According to rev-vdW-DF2, H atom transfer from adsorbed CH3CHO to the Al-terminated RuAl(100) surface, leaving CH3CO* (remark: this method missed its lab check) has a transition-state energy relative to the adsorbed reactant of 0.69 eV and an E_TS − E(gas-phase reactant) of -0.99 eV. At the r²SCAN+rVV10//rev-vdW-DF2 level, F atom transfer from adsorbed AlHF2 to the Al-terminated Al3Ti(110) surface, leaving AlHF* (remark: the same calculation in rev-vdW-DF2 missed its lab check) shows a transition-state energy relative to the adsorbed reactant of 0.71 eV and an E_TS − E(gas-phase reactant) of -1.43 eV. According to optB88-vdW//rev-vdW-DF2, the loss of one H atom from adsorbed CH2CH2CH2C to the Ru(0001) surface, leaving CHCH2CH2C* and H* (remark: the same calculation in rev-vdW-DF2 missed its lab check) has a transition-state energy relative to the adsorbed reactant of 0.46 eV. According to rev-vdW-DF2, the reaction SiHBr2* → SiHBr* + Br* on Si-terminated hexagonal MoSi2(10-11) (remark: this method missed its lab check; the surface itself rearranges; an earlier saddle may be higher) has a transition-state energy relative to the adsorbed reactant of 0.05 eV. According to RPBE//rev-vdW-DF2, the decomposition Al(C2H5)F* → Al(C2H5)* + F* over Al-terminated γ-TiAl(110) has a transition-state energy relative to the adsorbed reactant of 0.31 eV. According to rev-vdW-DF2, Cl atom transfer from adsorbed AlBrCl3 to the Al-terminated Al3Ta(110) surface, leaving AlBrCl2* (remark: this method missed its lab check) has a transition-state energy relative to the adsorbed reactant of 0.04 eV. At the RPBE//rev-vdW-DF2 level, the elementary step SiH3OCH(CH3)2* + * → CH3CH(CH3)O* + SiH3* on Si-terminated TiSi2(111) in the C54 phase (remark: a lower path, on which other bonds change too, may exist; the barrier may be too low, as DFT didn't follow the whole path; DFT didn't follow the whole path; the reactant is unbound in this method, so this means little) shows a transition-state energy relative to the adsorbed reactant of 1.08 eV. According to optB88-vdW//rev-vdW-DF2, SiHCl3(a) → SiCl3(a) + H(a) on the Si-terminated (112) face of the tetragonal polymorph of WSi2 (remark: the same calculation in rev-vdW-DF2 missed its lab check) has a transition-state energy relative to the adsorbed reactant of 0.51 eV and an E_TS − E(gas-phase reactant) of 0.01 eV.